Simulation summary

Compound  Symmetry  Theory  Remark  Result
LiBaSbCl$_6$  P312, no. 149  r²SCAN+rVV10  -  enthalpy of formation -1.9 eV/atom
MgNiAl4  Cmcm  r2SCAN meta-GGA  -  ε$_2$^inter(0.5 eV) 88; ε$_2$^inter(0.75 eV) 73; ε$_2$^inter(1 eV) 52; ε$_2$^inter(1.25 eV) 38; ε$_2$^inter(1.5 eV) 37; ε$_2$^inter(2 eV) 30
PmPaSe$_4$  C2/m, no. 12  r²SCAN+rVV10  4f levels left out  E_above_hull 53 meV/atom; mass density 6.15 g/cm³
SrMgAgZn2  Imm2  r2SCAN meta-GGA  -  C$_{11}$ 60.3 GPa; C$_{12}$ 39.3 GPa; C$_{13}$ 41.0 GPa; C$_{22}$ 60.2 GPa; C$_{23}$ 41.1 GPa; C$_{33}$ 73.0 GPa